Calculated properties

formula; case; method; remark; stable charge state q for all Fermi levels in the 4H-SiC gap [e]
C on Si's site near the interface of nitrided SiO2 on the polar faces of 4H-SiC; 6.4 Å into the 4H-SiC from interface 2, the C face, (000-1), of 4H-SiC against nitrided SiO2, at a site bonded to 4 C; TASK; "one site in one model; shallow levels aren't counted"; 0.00
C on Si's site near the interface of Al2O3 on 4H-SiC(0001); 5.9 Å into the 4H-SiC from interface 1, the Si face, (0001), of 4H-SiC against Al2O3, at a site bonded to 4 C; HISS; "one site in one model; shallow levels aren't counted"; 0.00